Calculated properties

With PET-MAD-S 1.6 (machine-learned potential), we obtain for AgLiC$_{2}$N$_{2}$ (R$\bar{3}$m, #166) a softest optical mode frequency at q = 0 (negative if unstable) of 69.85 cm^-1.

With PET-MAD-S 1.6+D3(BJ) (machine-learned potential), we obtain for C$_{18}$H$_{10}$Br$_{2}$N$_{2}$O$_{4}$ (P2$_{1}$/c, #14) (under 2 GPa) (remark: doubtful: the cell's symmetry or starting geometry may have kept it from a lower structure) a softest optical mode frequency at q = 0 (negative if unstable) of 38.26 cm^-1.

Calculations on Ni$_{2}$FeTa (P4/mmm, #123) with DFT (PBEsol) yield a softest optical mode frequency at q = 0 (negative if unstable) of 160.7 cm^-1.

With PET-OMat-S (machine-learned potential), we obtain for Ga$_{2}$CuLiTe$_{4}$ (I$\bar{4}$2m, #121) a softest optical mode frequency at q = 0 (negative if unstable) of 52.34 cm^-1.

With DFT (PBEsol), we obtain for FeAcLiH$_{6}$ (P3m1, #156) a softest optical mode frequency at q = 0 (negative if unstable) of 128.5 cm^-1.

Calculations on Mn2FeSi (F-43m) with SevenNet-l3i5 (machine-learned potential) yield a softest optical mode frequency at q = 0 (negative if unstable) of 153.5 cm^-1.

With DFT (PBEsol), we obtain for MgMnF6 (P312) a softest optical mode frequency at q = 0 (negative if unstable) of 145.4 cm^-1.

Calculations on Cu$_{2}$Au$_{8}$Mn (C2/m, #12) with PET-OMat-S (machine-learned potential) yield a softest optical mode frequency at q = 0 (negative if unstable) of 49.13 cm^-1.

With PET-OMat-S (machine-learned potential), we obtain for LaYAgAl (P4mm) a softest optical mode frequency at q = 0 (negative if unstable) of 73.82 cm^-1.

Calculations on La3In3ZrTe8 (R-3m) with PET-OMAD-S (machine-learned potential) yield a softest optical mode frequency at q = 0 (negative if unstable) of 17.81 cm^-1.

Calculations on Bi$_{3}$CuO$_{6}$ (P2/m, #10) with MACE-MPA-0 (machine-learned potential) yield a softest optical mode frequency at q = 0 (negative if unstable) of 49.86 cm^-1.

With MACE-MPA-0 (machine-learned potential), we obtain for Al$_{2}$CdSiO$_{6}$ (R3, #146) a softest optical mode frequency at q = 0 (negative if unstable) of 94.29 cm^-1.

Calculations on SrB6 (Pm-3m) with DFT (PBEsol) yield a softest optical mode frequency at q = 0 (negative if unstable) of 161.2 cm^-1.

Calculations on GaIn$_{2}$BSb$_{4}$ (I$\bar{4}$2m, #121) with PET-OMAD-S (machine-learned potential) yield a softest optical mode frequency at q = 0 (negative if unstable) of 52.10 cm^-1.

Calculations on AuAlTe2 (I-42d) with DFT-LDA yield a softest optical mode frequency at q = 0 (negative if unstable) of 15.52 cm^-1.

With DFT (PBEsol), we obtain for barium lithium orthosilicate (Li$_{2}$BaSiO$_{4}$) (I$\bar{4}$2m, #121) a softest optical mode frequency at q = 0 (negative if unstable) of 137.5 cm^-1, a mean high-frequency relative permittivity of 3.234, a n$_{∞}$ (orientational average) of 1.798 and a birefringence (n$_{e}$ − n$_{o}$) of 0.023.

With SevenNet-0 (machine-learned potential), we obtain for ordered Ba$_{1.5}$Sr$_{0.5}$PbO$_{3}$ (P$\bar{3}$m1, #164) a softest optical mode frequency at q = 0 (negative if unstable) of -133.6 cm^-1.

Calculations on Au2AgSn (P4/mmm) with HSE12s yield a softest optical mode frequency at q = 0 (negative if unstable) of 59.70 cm^-1.

Calculations on TlKBr$_{2}$ (R$\bar{3}$m, #166) with DFT-LDA yield a softest optical mode frequency at q = 0 (negative if unstable) of 56.64 cm^-1.

Calculations on Ga$_{6}$PAs$_{5}$ (C2, #5) with GFN1-xTB (tight binding) yield a softest optical mode frequency at q = 0 (negative if unstable) of 63.49 cm^-1.

Calculations on PdSr$_{2}$H$_{4}$ (I4/mmm, #139) with SOGGA11 yield a softest optical mode frequency at q = 0 (negative if unstable) of 87.60 cm^-1.

With HSE06 hybrid DFT, we obtain for Nb3MoAl2C2 (P3m1) a softest optical mode frequency at q = 0 (negative if unstable) of 86.88 cm^-1.

Calculations on Pd$_{6}$CoFe$_{5}$ (Immm, #71) with EAM (force field) yield a softest optical mode frequency at q = 0 (negative if unstable) of 84.70 cm^-1.

Calculations on MgPbSeTe (Pmn2$_{1}$, #31) with PET-OMat-S (machine-learned potential) yield a softest optical mode frequency at q = 0 (negative if unstable) of 24.04 cm^-1.

With PET-OMAD-S (machine-learned potential), we obtain for RbMgAs (P4/nmm) a softest optical mode frequency at q = 0 (negative if unstable) of 70.37 cm^-1.

With PET-OMat-S (machine-learned potential), we obtain for TiMoNi2Al4 (Pmm2) a softest optical mode frequency at q = 0 (negative if unstable) of 61.15 cm^-1.

Calculations on Ni3AgCu2Al2 (Pmmm) with EAM (force field) yield a softest optical mode frequency at q = 0 (negative if unstable) of 84.74 cm^-1.

With MACE-MPA-0 (machine-learned potential), we obtain for GaIn$_{3}$NAs$_{3}$ (R3m, #160) a softest optical mode frequency at q = 0 (negative if unstable) of 32.83 cm^-1.

With DFT (PBEsol), we obtain for NaC$_{9}$H$_{7}$O$_{7}$ (P$\bar{1}$, #2) (uniaxial [001] strain of -0.5%) a softest optical mode frequency at q = 0 (negative if unstable) of 54.58 cm^-1, a mean high-frequency relative permittivity of 2.694 and a n$_{∞}$ (orientational average) of 1.641.

With PET-MAD-S 1.6 (machine-learned potential), we obtain for Zn$_{3}$La$_{4}$ (R$\bar{3}$, #148) a softest optical mode frequency at q = 0 (negative if unstable) of -59.62 cm^-1.

With DFT (PBEsol), we obtain for CdIn$_{6}$Ba$_{2}$ (P$\bar{3}$m1, #164) a softest optical mode frequency at q = 0 (negative if unstable) of 45.23 cm^-1.

Calculations on HfZrZn12In2 (I4/mmm) with MACE-MPA-0 (machine-learned potential) yield a softest optical mode frequency at q = 0 (negative if unstable) of 10.90 cm^-1.